First-principles data

Cs3Bi in Fm-3m | HSE06 | theoretical E_g: 0.8 eV; vs observed: band gap 0.55 eV (β)
AgAlSi2S6 in P42/m | PBE | atomic volume: 25 Å3/atom
NiHfWO6 in P42nm | r²SCAN+U (remark: the magnetic order is undecided) | net magnetization: 0.2 μB per atom
Th2Cu2ZnGe in Pmn21 | r2SCAN | theoretical E_g: 0.0 eV
Sr3C6Se2Cl2 in P-3m1 | r²SCAN+rVV10 | ΔH_f: -1.4 eV atom⁻¹
Fe2IrSi in F-43m | r2SCAN | atomic volume: 12 Å3/atom
ilmenite-type NaMgCl3 | DD-r²SCANH | theoretical E_g: 9.1 eV
Cs2SnGeBr6 in R3m | r²SCAN+rVV10 | atomic volume: 36 Å3/atom
LiV2Cl5 in C2221 | r²SCAN+U+rVV10 | net magnetization: 0.0 μB per atom
hexagonal SrNiO3 | r2SCAN | atomic volume: 12 Å3/atom
Mn2FeCoSb4 in P2/m | PBE | atomic volume: 19 Å3/atom
SrNi2 in Fd-3m | r2SCAN | highest magnetic moment on any atom: 0.16 Bohr magnetons | μ_0M_s: 0.06 T | spin polarization ratio at the Fermi energy (absolute value): 10 % | ferromagnetic stabilization energy relative to the lowest competing magnetic order: 1 meV per magnetic atom
Gd3PdAl5 in P-62m | r2SCAN | spin polarization ratio at the Fermi energy (absolute value): 6 %
Ni2MnRhO6 in R3 | r2SCAN | net magnetization: 0.0 μB per atom
TlYSe2 in R-3m | HSE06 | ΔH_f: -1.6 eV atom⁻¹
FrBa2NpO6 in P-1, no spin | r2SCAN | atomic volume: 19 Å3/atom
Co3V2O8 in R-3m, transition: Curie | r²SCAN+U fit to orders, mean field | mean-field T_C from exchange constants fitted to the energies of magnetic configurations: 27 K
La3NS3 in Cmcm | a learned potential, on a structure that the potential relaxed and DFT didn't | equilibrium volume V_0 from ML force field relaxation only (no DFT relaxation): 23.88 Å3/atom | formation energy from a machine-learning potential on its own relaxed structure without DFT relaxation: -2.246 eV atom⁻¹ | ΔE_MLIP vs. competing phases (MLIP-relaxed, not DFT-relaxed): 49 meV/atom
distorted rutile CrF2 in P21/c | PBE | theoretical minimum direct band gap: 1.57 eV
Mn2Se3 in R3m | r2SCAN | volumetric mass density: 5.37 g/cc | E_compound − E_competing phases: 60 meV/atom | cohesion energy: 3.53 eV atom⁻¹ | N(E_F): 0.52 per eV per atom
K2HgPdF6 in Fm-3m | r2SCAN | volumetric mass density: 4.88 g/cc | E_compound − E_competing phases: 52 meV/atom | cohesion energy: 3.26 eV atom⁻¹
Mg2Cd2SeS3 in P-4m2 | r²SCAN+rVV10 | net magnetization: 0.0 μB per atom
LiFeO2 in I-42d, transition: Néel | r²SCAN linear response, Monte Carlo | Néel temperature from linear-response theory: 969 K; vs observed: LiFeO2 (γ (Q_I), tetragonal, ordered, I41/amd): Néel temperature 315 K
Cs3Cr2F12 in R3m | PBEsol | ΔH_f: -2.7 eV atom⁻¹